Simulation summary

h-TiAl2 (+0.75% isotropic strain within the (100) plane) was studied in vdW-DF2, where its theoretical energy gap equals 0.00 eV.
KPbBr3 (R-3c) was studied in DD-RSH-CAM, where its theoretical energy gap equals 3.88 eV.
Within HSE06+D3(BJ), C4Se6 (P21/c) (at 4 GPa) is found to have a theoretical energy gap of 1.58 eV.
Within MN15-L, Ca2RuO4 (Cmce) (at 8 GPa) is found to have a theoretical energy gap of 0.00 eV.
Within r²SCAN, orthorhombic In2Ga2PAs3 (Cmm2) is found to have a theoretical energy gap of 0.51 eV.
Within HSE06, monoclinic BaTa2S6 (C2/m) (+1% isotropic strain within the (100) plane) is found to have a theoretical energy gap of 1.98 eV.
Within r2SCAN+D3(BJ), rhombohedral CaBiO3 (R-3) is found to have a theoretical energy gap of 1.00 eV.
Within GW (G0W0@PBE), TiSSe (I212121) (+2% uniaxial strain along [010], other dimensions held) is found to have a theoretical energy gap of 2.25 eV.